the Sc2FePt (110) surface [P4/mmm] (9.0 Å thick) was studied in r2SCAN+rVV10, where its density of states N(E) averaged over approximately E_F ± 0.2 eV equals 0.679 states/eV per atom, its spin polarization near E_F equals -7.37 % and its highest spin magnetic moment among all atomic sites equals 2.872 Bohr magnetons.
Within v2-sregTM, the (001) surface of SrAuSn2 [Cmcm] (9.3 Å film) is found to have a density of states N(E) averaged over approximately E_F ± 0.2 eV of 0.468 states/eV per atom.
Within HSE06, the HfZr2N (010) surface [Immm] (8.8 Å thick) is found to have a density of states N(E) averaged over approximately E_F ± 0.2 eV of 0.519 states/eV per atom.
Within HSE06, a (110) film of ScAuAg (about 7 Å thick) is found to have a density of states N(E) averaged over approximately E_F ± 0.2 eV of 0.550 states/eV per atom.
MgLaRu [P-62m] was studied in HSE06, where its density of states N(E) averaged over approximately E_F ± 0.2 eV equals 0.481 states/eV per atom.
A thin film exposing the (10-10) face of Fe3Sn (approximately 9 Å thick, with Pb on the outermost Sn sites) was studied in PBEsol, where its density of states N(E) averaged over approximately E_F ± 0.2 eV equals 0.761 states/eV per atom, its spin polarization near E_F equals -9.85 % and its highest spin magnetic moment among all atomic sites equals 2.422 Bohr magnetons.
TaPt2Pd [Pmmn] was studied in HISS, where its density of states N(E) averaged over approximately E_F ± 0.2 eV equals 0.293 states/eV per atom.
A (001) film of Pd4Au5 (about 12 Å thick ({100} on the underlying cubic axes), with Cu for the outermost Au) was studied in HSE12, where its density of states N(E) averaged over approximately E_F ± 0.2 eV equals 0.242 states/eV per atom.
Within r2SCAN, a thin film exposing the (11-20) face of BaMgAu2 (film thickness ~14 Å, plane indexed on the ordered lattice) is found to have a density of states N(E) averaged over approximately E_F ± 0.2 eV of 0.520 states/eV per atom.
Within HSE06, the MgRh3In2 (10-10) surface [P-3m1] (15.5 Å thick) is found to have a density of states N(E) averaged over approximately E_F ± 0.2 eV of 0.285 states/eV per atom.
the PdIn2 (100) surface [I4/mcm] (9.8 Å thick) was studied in BLYP, where its density of states N(E) averaged over approximately E_F ± 0.2 eV equals 0.403 states/eV per atom.
Within vdW-DF, the Ca5Zn4Ga (101) surface [P4/mmm] (14.2 Å thick) is found to have a density of states N(E) averaged over approximately E_F ± 0.2 eV of 0.685 states/eV per atom.